Calculated properties

HSE06 on r2SCAN+rVV10 geometries predicts that tetragonal (P42/nmc) HfO2 with Y on 3.12% of the cation sites, Sc on 3.12% of the cation sites and compensating vacancies on 1.56% of the O sites (stress-free, one quasi-random Hf30YScO63 cell) (remark: not checked against measurements; the tetragonal cell is distorted, and is tetragonal only on average) has a highest occupied electronic level measured from that of the polar Pca2_1 structure, with energies lined up at the anions of -0.01 eV and a CBM relative to the polar Pca21 phase's CBM, anion-aligned of 0.81 eV.